1. surface reaction SiCl3CH3_ads → CH3_ads + SiCl3_ads over Ir(111): harmonic transition-state theory on optB88-vdW//rev-vdW-DF2 (remark: the same calculation in rev-vdW-DF2 missed its lab check on barriers; only an estimate, as no saddle converged) lg(k_fwd/s⁻¹) at 200 °C 5.0, lg(k_fwd/s⁻¹) at 300 °C 6.2, lg(k_fwd/s⁻¹) at 400 °C 7.1, base-10 logarithm of the per-site reverse rate constant in s⁻¹ at 300 °C and unit coverages -2.4, log10 of the reactive sticking coefficient at 300 °C -4.7
2. bulk copper in Fm-3m, etch reaction Cu(s) + 2 HCl(g) + 2 N2H4(g) → CuCl2(N2H4)2(g) + H2(g): rev-vdW-DF2//r2SCAN+rVV10 (remark: only r2SCAN+rVV10 has a lab check's verdict) overall reaction energy per removed atom -0.91 eV
3. gaseous VOCl, name: chlorooxovanadium: r2SCAN-D4//ωB97X-D3(BJ) (remark: the singlet is spin-contaminated, so the true gap is probably about twice this) electronic energy of the singlet state with respect to the triplet state 0.18 eV
4. amorphous In-Zn-O with In:Zn = 1:3, In atom (with a share of the trapped electrons; neighbours O at 2.12, 2.15 and 2.16 Å; nearest metal Zn at 3.12 Å; 3.01 Å from the defect) at interstitial H (charge -1; as a hydroxyl; nearest metals Zn at 2.6 Å, In at 2.7 Å, In at 2.8 Å, Zn at 2.9 Å and Zn at 2.9 Å): DFT (r2SCAN) (remark: a learned potential made the glass; it may ionize in a larger cell; metals trap two of the electrons, and in HSE06 such forms are almost never as stable as charge +1) Δns in the atomic sphere relative to the same atom without the defect 0.19
5. diamond cubic Si in Fd-3m, interstitial W, net spin 1 μB at charge +1 and 0 μB at charge 0: DD-r2SCAN donor level (+/0) above Ev 0.33 eV, donor level (+/0) below Ec 0.82 eV; vs expt.: Si (Fd-3m): defect level above the valence band = 0.4 eV (for W, donor, probably interstitial)
6. monoclinic O2Zr in P21/c, interstitial carbon (C_i), charge +4, C1 symmetry, local vibrational mode: the 3rd highest of 4, mostly of atoms other than the defect's C: DFT (r2SCAN) (remark: the structure may be metastable in r2SCAN) mode kinetic energy fraction on O at 1.29 Å from the defect's C 0.36, fraction of the mode's kinetic energy on an O atom 1.28 Å from the defect's C (larger fraction of 2 such atoms) 0.32, mode kinetic energy fraction on O at 1.28 Å from the defect C atom (lower value of 2 such neighbors) 0.31
7. transition state of the gas-phase protolysis Pt(MeCp)(CH3)3 + CH3OH → Pt(CH3O)(CH3)3 + MeCpH, singlet path; MeCpH: 1-methylcyclopentadiene: ωB97X-D3(BJ) distance between the H and C atoms of the bond being made 1.23 Å, Mayer bond order between the bond-forming H and C atoms 0.66
8. neutral Li atom interacting with a neutral Si atom in vacuum, lowest electronic state found, positive when Si carries the partial positive charge: scalar-relativistic r2SCAN dipole moment at a separation of 0.05 Å -0.43 D, dipole moment at a separation of 0.07 Å -0.77 D, dipole moment at a separation of 0.1 Å -1.21 D, dipole moment at a separation of 0.125 Å -1.45 D, dipole moment at a separation of 0.15 Å -1.57 D, dipole moment at a separation of 0.2 Å -1.54 D
9. (101) face of α-cristobalite (SiO2) bearing 4.9 NH2 per square nanometre, reaction N-H* + SiCl4 → N-SiCl3* + HCl (first ligand exchange), periodic cell with a 1.63 nm² cross section: rev-vdW-DF2//r2SCAN+rVV10 (remark: not checked against measurements; the surface is metastable, as it has a lower form) pre-reaction adsorption energy (negative = energetically favorable) -0.40 eV, final-state energy with the by-product desorbed, referenced to the isolated reactants -0.05 eV, reaction energy at the best site found, after byproduct desorption and relative to the separated reactants -0.17 eV, energy of the adsorbed products relative to the separated reactants, prior to desorption -0.25 eV, energy required to desorb the gaseous product 0.20 eV
10. wurtzite BeO in P63mc, magnesium-for-beryllium substitution (Mg_Be), 1×10²⁰ cm⁻³ of defects in the -2 charge state, neglecting phonon-carrier scattering: r2SCAN + T-matrix and Boltzmann transport (remark: this method missed its lab check on dopants that give free carriers; the defect's scattering is probably a little low) lattice thermal conductivity perpendicular to the c axis at 300 K 81.9 W/m·K, κph(300 K) along c 96.7 W/m·K
11. the gas-phase dissociative electron attachment e⁻ + SiF3(NHtBu) → SiF2(NHtBu)⁻ + F: ωB97M-V//ωB97X-D3(BJ) (remark: not checked against measurements) thermodynamic threshold (T = 0 K) 5.20 eV
12. Ge in Fd-3m, under uniaxial tension along [111], all other stress components relaxed: DFT (r2SCAN) lateral strain ε_lat parallel to [1-10] at 15% axial extension -1.2 %, lateral strain ε_lat parallel to [1-10] at 17.5% axial extension -1.3 %, lateral strain ε_lat parallel to [1-10] at 20% axial extension -1.5 %, lateral strain ε_lat parallel to [1-10] at 22.5% axial extension -1.2 %
13. SiC in P63mc, S on Si's site at the quadruple Shockley stacking fault (4,4) on (0001), 4H polytype, Zhdanov numbers counted towards the Si face, charge 0: r2SCAN (VASP) (remark: not checked against measurements; a lower structure may be missing) stacking-fault segregation energy (site closest to the fault plane, bulk k-site reference, negative if favorable) -0.011 eV, minimum segregation energy over sites near the fault (with respect to the cubic site in the bulk, negative for attraction) -0.125 eV
14. Pd2In3 in P-3m1, (10-11) top surface, current along [-12-10], single crystal with fully diffuse surfaces: r2SCAN + a Boltzmann size-effect model (remark: not checked against measurements; its bulk resistivity comes from a calculation that missed its lab check) line resistivity at 295 K (5 nm CD, aspect ratio 1) 32.6 μΩ·cm, line resistivity at 295 K (10 nm CD, aspect ratio 1) 20.0 μΩ·cm, line resistivity at 295 K (20 nm CD, aspect ratio 1) 13.6 μΩ·cm
15. anatase polymorph of TiO2 with 2 O-site vacancies and substitution of 4 Ti by Ga per 8 formula units, lowest-energy config. found, stress = 0, SG P1, ideal anatase axes, a ≤ b, single domain, const. strain, T = 0 K: DFT-PBEsol (remark: the same calculation in r2SCAN+rVV10 missed its lab check; the anatase cell is probably only metastable; the anatase cell is partly reconstructed) average static dielectric constant 19.0, static dielectric tensor component εaa 13.6, static relative permittivity along the b axis 23.4, zero-frequency relative permittivity for E ∥ c 20.1
16. free-standing (111) slab of polar orthorhombic (Pca21) HfO2 with 5 cation layers, P ∥ c, 1 H2O(ads) per face, 45 Å² cell: r2SCAN+rVV10 (remark: not checked against measurements; sensitive to the arrangement of H; the k-mesh can miss a band edge) ionisation potential at the positive polar surface 5.23 eV, ionization potential (IP) of the negative polar face 7.28 eV, electron affinity χ of the positively poled surface 1.87 eV, electron affinity (negative polarization face) 3.92 eV, computed bandgap (counting any surface states) 3.36 eV